{"compound": "Cr impurity at the Σ9 (221)[1-10] symmetric tilt grain boundary in body-centered cubic Mo", "system": "A = 0.89 nm² per solute", "method": "RPBE", "remark": "the same calculation in r2SCAN missed its lab check", "impurity segregation energy from substitutional solution in bulk molybdenum, energetically most favourable site (negative if bound) [eV]": -0.82}